Simulation summary

ScIn2Hf4N7 (space group C2/m), neutral N vacancy (next to 6 Hf), 28-atom cell, from the pure elements
functional: PBEsol
energy of formation: 4.63 eV

Fe1 Ga5 U1 (space group P4/mmm), neutral V_Ga center (12-fold site), 28-atom host supercell, chemical potentials taken from the elemental phases
functional: MACE-MPA-0 (machine-learned potential)
energy of formation: 1.84 eV

Cu2 In1 Mg1 (space group P63/mmc), neutral Mg_Cu center, 32-atom host supercell, chemical potentials taken from the elemental phases
functional: PET-OMat-S (machine-learned potential)
energy of formation: 0.35 eV

Al1 In2 O6 Sc1 (space group R3), neutral Al_In center (site 2 of 2), 40-atom host supercell, chemical potentials taken from the elemental phases
functional: PBEsol
energy of formation: -3.05 eV

CaI2 (space group R-3m), neutral Ca vacancy, 36-atom cell, I-rich
functional: rVV10
energy of formation: 0.71 eV

Ag1 Sc1 Se4 Sn2 (space group P2/m), neutral Sn_Sc center, 32-atom host supercell, chemical potentials taken from the elemental phases
functional: PBEsol
energy of formation: 2.48 eV

Co3Cu3S8 (space group R-3m), neutral Cu-on-Co antisite, 28-atom cell, from the pure elements
functional: r2SCAN+rVV10
energy of formation: 1.63 eV

Ag3 Al4 Ba2 Zn1 (space group P-4m2), neutral V_Al center (site 2 of 3), 40-atom host supercell, chemical potentials taken from the elemental phases
functional: PBEsol
energy of formation: 0.99 eV